3C-SiC (F-43m), Ba on Si's site, charge +2, 4 unpaired electrons, no free-carrier scattering, 1e20 defects/cm³ by PBEsol (partly with r2SCAN force constants) + T-matrix and Boltzmann transport (remark: the same calculation in r2SCAN missed its lab check on dopants that give free carriers; the defect's scattering is probably a little low; leaves out scattering by the defect's spin or reorientation; may not be converged in the phonon mesh) → lattice thermal conductivity at 200 K 184 W/(m K), lattice thermal conductivity at 400 K 130 W/(m K), lattice thermal conductivity at 600 K 99.8 W/(m K)
zinc-blende boron phosphide (#216), Hf atom occupying a B lattice site (Hf_{B}), 1E20 defects/cm3 of charge +1, Hf relaxes away from the ideal site, phonon scattering by carriers not included by HSE06 (partly with r2SCAN force constants) + T-matrix and Boltzmann transport (remark: the same calculation in r2SCAN missed its lab check on dopants that give free carriers; from a small supercell, whose images affect the defect strongly) → lattice thermal conductivity at 200 K 140 W/(m K), lattice thermal conductivity at 400 K 86.6 W/(m K), lattice thermal conductivity at 600 K 68.6 W/(m K)